Computed values

crystal, space group, case, method, remark, result
cubic F6PbTi, Fm-3m, +3% uniaxial strain along [001], MACE-MPA-0+D3(BJ) (machine-learned potential), -, energy difference ΔE with respect to the unstrained lattice 5.984 meV atom⁻¹; uniaxial stress σ (positive in tension) 2.798 GPa
cubic Ba2O6SnZr, Fm-3m, -, LDA, doubtful: the cell and its end members may not have kept one structure, ΔH_mix relative to BaSnO3 (Pm-3m) and BaZrO3 (Pm-3m) -30.37 meV atom⁻¹
half-Heusler PdSbSc, F-43m, "+1.5% biaxial strain in the (001) plane, other dimensions held", r2SCAN, -, calculated smallest direct gap 1.173 eV
orthorhombic Cd5S3SeTe, Imm2, -, PET-MAD-S 1.6 (machine-learned potential), -, atomic volume 27.8 Å³ per atom
cubic BiCuSn, F-43m, at 1.5 GPa, PET-OMAD-S (machine-learned potential), -, atomic volume 23.2 Å³ per atom
trigonal Ge2O6Zr, P-31m, +4.5% shear strain between [11-20] and [0001], PBEsol, -, frequency of the lowest Γ-point optical mode (negative values denote imaginary frequencies) 171.7 cm-1; one-third of the trace of the high-frequency dielectric tensor 4.717; directionally averaged long-wavelength refractive index 2.172
trigonal CMo2N2Ti, P3m1, -, r2SCAN, -, E_f -0.72 eV atom⁻¹
PbMgSnTe3, Imm2, -, mBEEF, -, atomic volume 30.9 Å³ per atom
cubic magnesium silicide, -, +1% biaxial strain in the (111) plane, SevenNet-0+D3(BJ) (machine-learned potential), -, frequency of the lowest Γ-point optical mode (negative values denote imaginary frequencies) 216.4 cm-1
GaGeSb2, R-3m, -, PET-OMat-S (machine-learned potential), -, modulus of rigidity (Hill average) 17.39 GPa; Young's modulus E in the Hill approximation 47.88 GPa; stiffness matrix element C11 86.68 GPa; stiffness matrix element C12 46.31 GPa; stiffness matrix element C13 60.25 GPa; stiffness matrix element C33 76.15 GPa
TaNbMo, I4/mmm, -, r²SCAN+SOC, -, E_f -0.07 eV atom⁻¹
InGaSTe, P-3m1, -1.5% biaxial strain in the (0001) plane, r²SCAN+D3(BJ), doubtful: the gap is so narrow that the bands may be crossed or inverted, calculated Eg 0.09 eV
trigonal F6SrZn2, P-31m, "+2% uniaxial strain along [1-100], other dimensions held", r2SCAN, -, calculated smallest direct gap 5.501 eV
monoclinic GeSn, C2/m, at 2 GPa, PET-OMat-S (machine-learned potential), -, frequency of the lowest Γ-point optical mode (negative values denote imaginary frequencies) 36.13 cm-1
CdCu2SiS4, Pmn21, on the lattice of MnCu2SiS4, HSE06, -, frequency of the lowest Γ-point optical mode (negative values denote imaginary frequencies) 51.63 cm-1
orthorhombic CoMnNiPt, Pmmm, +0.75% biaxial strain in the (001) plane, MACE-MPA-0 (machine-learned potential), -, frequency of the lowest Γ-point optical mode (negative values denote imaginary frequencies) 143.3 cm-1
monoclinic CuS2SeSn, C2/m, -, rVV10, without LO-TO splitting, highest phonon wavenumber at q = 0 (without LO–TO splitting) 333 cm-1
cubic GaVO4 (gallium vanadate), F-43m, -, LAK, -, atomic volume 22.9 Å³ per atom
rhombohedral Li2RbSb, R-3m, -, r2SCAN, -, electron effective mass m* 0.24 mₑ
triclinic Cl6FeIn, P-1, -, r2SCAN, -, atomic volume 23.1 Å³ per atom
triclinic Br2CdCl2I2IrRb, P1, -, HSE06, -, average distance between I and its 2 nearest neighbours 2.807 Å
delafossite CoO2Pd, -, at 2.5 GPa, r²SCAN+rVV10, -, atomic volume 10.0 Å³ per atom
trigonal BaMn2P2, P-3m1, -, r2SCAN, doubtful: it relaxed to a cell whose proportions differ from the given one's by over 8%, frequency of the lowest Γ-point optical mode (negative values denote imaginary frequencies) 93.98 cm-1
Heusler AlCo2V, -, -, r²SCAN+rVV10, -, E_f -0.45 eV atom⁻¹
orthorhombic Au4GaLa2SnZn2, C222, -, MS1, -, atomic volume 21.4 Å³ per atom
tetragonal CoNi4Pt3, P4/mmm, -, HSE06, doubtful: it relaxed to a cell whose proportions differ from the given one's by over 8%, magnetic moment per atom 0.93 Bohr magnetons per atom
tetragonal Si5Sn, I-4m2, -, PBEsol, -, bulk modulus B 82 GPa
orthorhombic C2HfTi, Pmmn, -, LDA, -, calculated Eg 0.00 eV
orthorhombic Cl (chlorine), Cmce, at 8 GPa, HSE06+BSE, -, EB of the lowest-lying direct exciton 1.447 eV; refractive index at λ = 589 nm from the Bethe–Salpeter equation 2.463
rhombohedral Ag4Sb2Sr, R-3m, "+3% uniaxial strain along [11-20], other dimensions held", r2SCAN, without LO-TO splitting, highest phonon wavenumber at q = 0 (without LO–TO splitting) 131 cm-1
wurtzite InAs, P63mc, -, PET-MAD-S 1.6+D3(BJ) (machine-learned potential), -, frequency of the lowest Γ-point optical mode (negative values denote imaginary frequencies) 46.88 cm-1
tetragonal Co4MoTi6W, I4/mmm, -, WC, -, density of states N(E) averaged over approximately EF ± 0.4 eV 0.948 states/eV per atom